compound & case & method & remark & result \\
\hline
interstitial C near the interface of SiO2 on the polar faces of 4H-SiC (model 3) & 1.9 Å into the 4H-SiC from interface 1, the Si face, (0001), of 4H-SiC against SiO2, bonded to 1 C + 2 Si at charge +2, bonded to 4 Si at charge -2, Fermi level at the VBM of 4H-SiC, against graphite & HISS & one site in one model; the defect moves or rebonds away from this site; not checked against measurements & formation energy (charge 0) 5.87 eV \\
dissociation of adsorbed Zr(CH₃)Cl₃ into adsorbed ZrCl₃ and CH₃ on the Al-terminated (110) surface of D0₂₃ ZrAl₃ & - & harmonic transition-state theory on optB88-vdW//rev-vdW-DF2 & the same calculation in rev-vdW-DF2 missed its lab check on barriers; the saddle has no imaginary mode on a rigid slab & log10 of the forward rate constant in s⁻¹ (200 °C) 7.0; log10 of the forward rate constant in s⁻¹ (300 °C) 8.3; log10 of the forward rate constant in s⁻¹ (400 °C) 9.2; log10 of the backward rate constant in s⁻¹ (300 °C, per site at unit coverages) 10.8 \\
α-cristobalite SiO₂(101) with 4.9 Q³ silanols/nm² & C atom (in C4H10InO3; bonded to 3 H and C; one of 2 alike) of the adsorbed product of the step O-InEt2* + O3 → O-InEt(OOOEt)* (earlier: InEt3 binds at O-H and loses Et as C2H6), coverage 0.61 per nm² & HSE06 ΔSCF on r²SCAN+rVV10 geometries & its lab check passed, but had no case like this; the product may have lower forms & core-level C 1s binding energy (from the vacuum level of the adsorbate-free surface, calibrated to one measured line) 290.34 eV \\
zinc substituting for silicon near the interface of amorphous SiO₂ on amorphous InGaZnO₄ & 1.0 Å into the amorphous SiO2 from interface 1, at a site bonded to 4 O & TASK & one site in one model; not converged with the cell's size; the same calculation in HSE06 missed its lab check & effective correlation energy U (charge -1) 0.53 eV \\
hydroxylated α-Al₂O₃(0001) (15.3 bridging OH/nm²) & band of the Al-O stretch of OH bonded to two Al and Hf (mixed with the Al-O stretch of OH bonded to two Al; one mode per cell) at the reacting site after the step O-H* + O-Hf(OH)3* → (O)2Hf(OH)2* + H2O (earlier: HfCl4 binds at O-H and loses Cl as HCl, then H2O replaces the grafted group's Cl with OH, releasing HCl (three times)), 1.4 nm² cell & r²SCAN+rVV10 & not checked against measurements; the product may have lower forms; less sure, as it couples to atoms that were held & infrared intensity (per cell, field normal to the surface) 0.8 km/mol \\
glassy GeS₂ & one NH3 molecule, at one cell's lowest site, centred 1.3 Å from the nearest atom of the undisturbed glass, closest contact N to Ge 1.98 Å & r²SCAN on r²SCAN+rVV10 geometries & not checked against measurements; a learned potential made the glass & solution energy (from the free gas, negative if bound) -0.90 eV \\
one O atom on free-standing graphene with a six-atom hole (one ring) whose 6 rim atoms are replaced by O & - & r²SCAN+rVV10 & not checked against measurements; roughly relaxed, and needn't be a minimum or a saddle & energy relative to the free atom (held at the neck of the widest channel) -0.21 eV \\
a-In-Ga-O (cation ratio In:Ga = 2:1) & In atom (bonded to 6 O; to 5 O without the defect; 3.66 Å from the defect) at an O vacancy (charge +2; the missing O was bonded to 3 In and 1 Ga; nearest metals In at 2.3 Å, Ga at 2.4 Å, In at 2.5 Å, In at 3.2 Å and Ga at 3.5 Å) & r2SCAN & such values missed their lab check, which had only other elements; a learned potential made the glass & quadrupole coupling C_Q of ¹¹⁵In 172 MHz; field-gradient asymmetry η 0.46 \\